crystal & symmetry & method & formation energy [eV/atom] \\
\hline
orthorhombic ScZnAl intermetallic & Imma & r2SCAN & -0.47 \\
orthorhombic CrAm$_{2}$SbO$_{7}$ & Imma & r2SCAN+U & -2.68 \\
tetragonal CuCrSbO$_{6}$ & P4$_{2}$nm & r2SCAN+U & -1.48 \\
ScNbZn17 & R3m & r2SCAN & -0.11 \\
Ba6SrIn2 & C2/m & r2SCAN & -0.26 \\
hexagonal vanadium tin carbide V$_{6}$Sn$_{2}$C & P$\bar{6}$2m & r2SCAN & -0.20 \\
Sr2AlPaO6 & P21/c & r2SCAN & -3.48 \\
tetragonal scandium titanium tin oxide Sc$_{2}$Ti$_{2}$Sn$_{2}$O & I4/mmm & r2SCAN & -1.26 \\
CsPaAs2 & R-3m & r2SCAN+rVV10 & -0.99 \\
orthorhombic barium zinc protactinium sulfide Ba$_{2}$ZnPaS$_{5}$ & Cmc2$_{1}$ & r2SCAN+rVV10 & -1.98 \\
tetragonal MnCoSn$_{4}$ intermetallic & I4/m & r2SCAN & 0.07 \\
rhombohedral Sc$_{4}$Ag$_{3}$Al intermetallic & R$\bar{3}$m & r2SCAN & -0.32 \\
orthorhombic PdGa$_{2}$ intermetallic & Cmce & r2SCAN & -0.42 \\
tetragonal SrCaOTe & P4/nmm & r2SCAN & -2.53 \\
monoclinic potassium indium tungsten fluoride KIn$_{2}$WF$_{8}$ & C2/m & r2SCAN+U & -2.54 \\
triclinic In$_{3}$GaSn$_{3}$ intermetallic & P$\bar{1}$ & r2SCAN & 0.07 \\